First-principles data

Q: What does vdW-DF-C09 give for Pd3Pt3Ga2 [Fmmm] (remark: doubtful)?
A: The N(E) within ~0.4 eV of EF is 0.726 states/eV per atom.

Q: What does GGA-PBE give for tellurium at the antimony position in CuPt-ordered GaAs0.5Sb0.5 [R3m, rhombohedral] (1 in 7)?
A: The N(E) within ~0.4 eV of EF is 0.115 states/eV per atom.

Q: What does GGA-PBEsol give for the neutral nickel vacancy in NiCoB2 [Amm2, orthorhombic] (24-atom cell)?
A: The N(E) within ~0.4 eV of EF is 0.500 states/eV per atom.

Q: What does r2SCAN+D3(BJ) give for AlAgSb4O12 [P2/m, monoclinic] (remark: doubtful)?
A: The N(E) within ~0.4 eV of EF is 0.053 states/eV per atom.

Q: What does LAK give for Cr3Si-type triniobium aluminide?
A: The N(E) within ~0.4 eV of EF is 1.155 states/eV per atom.

Task: estimate the WC result for a neutral niobium-on-titanium antisite defect in NbTiH4 [R-3m, rhombohedral] (24-atom cell).
Answer: N(E) within ~0.4 eV of EF 0.358 states/eV per atom

Task: estimate the revTPSS result for niobium at the tantalum position (8-fold site) in hexagonal pentatantalum trisilicide (1 in 20).
Answer: N(E) within ~0.4 eV of EF 0.613 states/eV per atom

Task: estimate the DFT-LDA result for CoIrRu [P3m1, trigonal].
Answer: N(E) within ~0.4 eV of EF 1.286 states/eV per atom, degree of spin polarisation around EF -3.26 % and largest local magnetic moment (spin contribution) 0.919 μB

Task: estimate the GGA-PBE result for In substituting for Ir in IrPtSi2 [P21/m] (1 in 8).
Answer: N(E) within ~0.4 eV of EF 0.216 states/eV per atom

Q: What does GFN1-xTB (tight binding) give for the neutral hydrogen interstitial in NbSSe [Pm, monoclinic] (36-atom cell)?
A: The N(E) within ~0.4 eV of EF is 0.891 states/eV per atom.

Task: estimate the GGA-PBE result for PbAl5Ba5 [P-6m2, hexagonal].
Answer: N(E) within ~0.4 eV of EF 0.478 states/eV per atom

Task: estimate the WC result for boron at the nitrogen position in AlZr2N MAX phase (1 in 8).
Answer: N(E) within ~0.4 eV of EF 0.377 states/eV per atom

Q: What does LAK give for SrSbBi [P4/nmm]?
A: The N(E) within ~0.4 eV of EF is 0.344 states/eV per atom.

Q: What does optB88-vdW give for hafnium silicon telluride (HfSiTe) [P4/nmm, tetragonal]?
A: The N(E) within ~0.4 eV of EF is 0.222 states/eV per atom.

Q: What does GGA-PBEsol give for lead at the molybdenum position in ordered W0.875Mo0.125 [Pm-3, cubic] (12.5% Pb)?
A: The N(E) within ~0.4 eV of EF is 0.513 states/eV per atom.

Task: estimate the DFT-LDA result for GST-124 (GeSb2Te4) [R-3m, rhombohedral].
Answer: N(E) within ~0.4 eV of EF 0.427 states/eV per atom

Q: What does GGA-PBEsol give for boron at the carbon position in MoSiC2 [P-4m2, tetragonal] (25% B)?
A: The N(E) within ~0.4 eV of EF is 0.571 states/eV per atom.

Q: What does r²SCAN give for the neutral silicon vacancy (next to 4 C) in Si4C3Ge [P-4m2, tetragonal] (32-atom cell)?
A: The N(E) within ~0.4 eV of EF is 0.157 states/eV per atom.

Task: estimate the GGA-PBE result for arsenic at the germanium position (site 3 of 4) in Si2CGe [Cm, monoclinic] (1 in 8).
Answer: N(E) within ~0.4 eV of EF 0.145 states/eV per atom

Task: estimate the optB88-vdW result for antimony at the selenium position (site 1 of 6) in ordered PtS0.5Se1.5 [P3m1, trigonal] (1 in 18) (remark: doubtful: the average over energy may be far from the value at the Fermi level itself, and can even change the other way).
Answer: N(E) within ~0.4 eV of EF 0.223 states/eV per atom

Task: estimate the RPBE result for Ti3NbC4 [Pmmm, orthorhombic].
Answer: N(E) within ~0.4 eV of EF 0.242 states/eV per atom

Task: estimate the GGA-PBE result for selenium at the sulfur position in thiospinel cobalt(II,III) sulfide (6.25% Se).
Answer: N(E) within ~0.4 eV of EF 0.650 states/eV per atom

Q: What does DFT-LDA give for the neutral oxygen interstitial in MAX-phase AlTi2N (32-atom cell)?
A: The N(E) within ~0.4 eV of EF is 0.417 states/eV per atom.

Task: estimate the GGA-PBEsol result for Nb2ZrN3 [Amm2, orthorhombic].
Answer: N(E) within ~0.4 eV of EF 0.383 states/eV per atom